1. Ca/Mo co-substituted Pca2₁ ZrO2 (Ca on 3.12% of cation sites, Mo on 3.12% of cation sites), zero stress, one Zr30CaMoO64 special quasirandom structure (SQS): GGA-PBEsol (remark: not checked against measurements) Hill average of the bulk modulus, KH 190 GPa, isotropic aggregate shear modulus, (GV + GR)/2 98 GPa
2. cerium-doped tetragonal-phase HfO2 (P42/nmc), doping level 18.8% of cation sites, zero stress, one Hf26Ce6O64 special quasirandom structure (SQS): r²SCAN+rVV10 (remark: not checked against measurements; the tetragonal cell is distorted, and is tetragonal only on average) Hill average of the bulk modulus, KH 221 GPa, isotropic aggregate shear modulus, (GV + GR)/2 71 GPa
3. polar Pca2₁ phase of Hf0.5Zr0.5O2 with 9.38 cat.% Be and compensating vacancies on 4.69% of O sites, zero stress, one Zr15Hf14Be3O61 special quasirandom structure (SQS): r²SCAN (remark: not checked against measurements) Hill average of the bulk modulus, KH 190 GPa, isotropic aggregate shear modulus, (GV + GR)/2 88 GPa
4. polar orthorhombic (Pca21) HfO2 with V on 3.12% of the cation sites and N on 1.56% of the anion sites, stress-free, one quasi-random Hf31VO63N cell: r²SCAN+rVV10 (remark: not checked against measurements) Hill average of the bulk modulus, KH 205 GPa, isotropic aggregate shear modulus, (GV + GR)/2 114 GPa